Simulation summary

DFT-r2SCAN run on V3PdAu2 (space group C2/m, monoclinic) finished: largest atomic magnetic moment = 1.59 μ_B, μ0M = 0.00 T, absolute value of the spin polarization at EF = 0.00 %
r2SCAN+rVV10 run on Ni2Cu3Bi3 (space group P-3, trigonal) (remark: the magnetic order is undecided) finished: largest atomic magnetic moment = 0.83 μ_B, μ0M = 0.09 T, absolute value of the spin polarization at EF = 28 %, energy of the lowest non-ferromagnetic order relative to the ferromagnetic state = 0.0 meV per magnetic atom
r2SCAN+U run on Na2MgMoO4 (space group Pmn21, orthorhombic) finished: largest atomic magnetic moment = 0.99 μ_B, μ0M = 0.00 T, energy of the lowest non-ferromagnetic order relative to the ferromagnetic state = -25 meV per magnetic atom
DFT-HSE06 run on Zn2V3O8 (space group P43212) (remark: the magnetic order is undecided) finished: largest atomic magnetic moment = 0.81 μ_B, μ0M = 0.24 T, energy of the lowest non-ferromagnetic order relative to the ferromagnetic state = 2 meV per magnetic atom
r2SCAN+U run on LaCoInO5 (space group R-3, rhombohedral) (remark: the magnetic order is undecided) finished: largest atomic magnetic moment = 1.15 μ_B
DFT-HSE06 run on Fe3MoO6 (space group R-3) (remark: the magnetic order is undecided) finished: largest atomic magnetic moment = 4.00 μ_B, μ0M = 1.28 T
DFT-r2SCAN run on TaCrC (space group P4/nmm, tetragonal) finished: largest atomic magnetic moment = 2.89 μ_B, μ0M = 0.00 T, absolute value of the spin polarization at EF = 0.00 %
DFT-r2SCAN run on LaCoGe (space group P4/nmm) finished: largest atomic magnetic moment = 1.48 μ_B, μ0M = 0.00 T, absolute value of the spin polarization at EF = 0.00 %, energy of the lowest non-ferromagnetic order relative to the ferromagnetic state = -33.4 meV per magnetic atom
DFT-PBEsol run on Ni5Pd30B4 (space group I4/m, tetragonal) (remark: the magnetic order is undecided) finished: largest atomic magnetic moment = 0.89 μ_B, μ0M = 0.16 T, absolute value of the spin polarization at EF = 51 %, energy of the lowest non-ferromagnetic order relative to the ferromagnetic state = 2 meV per magnetic atom
r2SCAN+rVV10 run on RuV2O7 (space group I-42d, tetragonal) finished: largest atomic magnetic moment = 0.44 μ_B, μ0M = 0.00 T, energy of the lowest non-ferromagnetic order relative to the ferromagnetic state = -40 meV per magnetic atom
DFT-r2SCAN run on Gd2MoO5 (space group C2/m, monoclinic) (remark: the magnetic order is undecided) finished: largest atomic magnetic moment = 6.86 μ_B, μ0M = 0.00 T
DFT-r2SCAN run on L12-ordered CoNi3 finished: largest atomic magnetic moment = 2.08 μ_B, μ0M = 1.14 T, absolute value of the spin polarization at EF = 80 %, energy of the lowest non-ferromagnetic order relative to the ferromagnetic state = 70 meV per magnetic atom; vs experiment: CoNi3 (Fm-3m): ordered moment 1.9 μB (for Co, neutron diffraction), saturation moment per atom 0.9 μB (extrapolated to 0 K and infinite field, magnetic induction)
DFT-r2SCAN run on FeAl2Ge (space group Pmma) finished: largest atomic magnetic moment = 1.02 μ_B, μ0M = 0.00 T, absolute value of the spin polarization at EF = 0.00 %
r2SCAN+rVV10 run on Y2Mn3P4 (space group R-3m, rhombohedral) finished: largest atomic magnetic moment = 4.18 μ_B, μ0M = 0.00 T, absolute value of the spin polarization at EF = 0.00 %, energy of the lowest non-ferromagnetic order relative to the ferromagnetic state = -194 meV per magnetic atom
DFT-r2SCAN run on TiMnFe4 (space group F-43m, cubic) finished: largest atomic magnetic moment = 3.64 μ_B, μ0M = 1.71 T, absolute value of the spin polarization at EF = 69 %, energy of the lowest non-ferromagnetic order relative to the ferromagnetic state = 137 meV per magnetic atom
r2SCAN+U run on BaCuO2 (space group Cmcm) (remark: the magnetic order is undecided) finished: largest atomic magnetic moment = 0.62 μ_B, μ0M = 0.00 T, energy of the lowest non-ferromagnetic order relative to the ferromagnetic state = 0.0 meV per magnetic atom